First-principles data

## Cu3SiO4(111) (I-42m, No. 121)
r2SCAN+U results
remark: perhaps lowered by a distortion
surface energy: 0.68 J/m2

## yttrium bismuth vanadium oxide (YBiV2O8) (I-4m2, No. 119)
r2SCAN results
clamped-ion permittivity ε∞ computed with the r2SCAN functional: 4.66